Simulation summary

Task: estimate the DFT (PBEsol) result for TiAu<sub>4</sub>Zn<sub>3</sub> (P4/mmm).
Answer: density of states within about 0.2 eV of the Fermi level 0.495 states/eV per atom, shear modulus (Hill average) 25.00 GPa, Young's modulus (Hill average) 70.92 GPa, elastic constant C11 213.3 GPa, elastic constant C12 83.23 GPa and elastic constant C13 141.7 GPa

Q: What does HSE06 hybrid DFT give for ZrRh (Cmcm)?
A: The density of states within about 0.2 eV of the Fermi level is 0.521 states/eV per atom and the mean Fermi velocity is 4.765 10⁵ m/s.

Task: estimate the HSE06 hybrid DFT result for Sr<sub>3</sub>Ga<sub>2</sub>As<sub>4</sub> (C2/m).
Answer: density of states within about 0.2 eV of the Fermi level 0.036 states/eV per atom

Q: What does vdW-DF-cx give for Co2PtPdSi2 (P4mm) (+2.25% uniaxial strain along [110])?
A: The density of states within about 0.2 eV of the Fermi level is 0.787 states/eV per atom, the energy relative to the unstrained cell is 4.434 meV/atom and the uniaxial stress, positive in tension is 4.879 GPa.

Task: estimate the vdW-DF-C09 result for ordered ZnS<sub>0.2</sub>Se<sub>0.4</sub>Te<sub>0.4</sub> (I4mm).
Answer: density of states within about 0.2 eV of the Fermi level 0.167 states/eV per atom

Task: estimate the HSE06 hybrid DFT result for TiMoCo<sub>6</sub> (P4/mmm).
Answer: density of states within about 0.2 eV of the Fermi level 0.338 states/eV per atom

Task: estimate the DFT-LDA result for ordered NiTe<sub>0.25</sub>S<sub>0.75</sub> (Pm) ([100] axis strained uniaxially by +0.75%).
Answer: density of states within about 0.2 eV of the Fermi level 0.728 states/eV per atom

Task: estimate the LDA+SOC result for ordered TiSi<sub>0.5</sub>Ge<sub>0.5</sub> (P2/m).
Answer: density of states within about 0.2 eV of the Fermi level 0.621 states/eV per atom